Calculated properties

compound	symmetry	theory	share of the lattice thermal conductivity that is tunnelling between modes at 300 K by the Boltzmann equation in r2SCAN [%]	ratio of the best direction's lattice thermal conductivity to the worst's at 300 K by the Boltzmann equation in r2SCAN	lattice thermal conductivity in its worst direction at 300 K by the Boltzmann equation in r2SCAN [W/(m K)]	mean width of the phonons, as a share of their frequency, in r2SCAN at 300 K [%]	mean lattice thermal conductivity at 300 K by the Boltzmann equation in r2SCAN [W/(m K)]
hexagonal GaYO₃	#185	Boltzmann equation in r2SCAN	7.00	1.54	9.55	2.8	11.27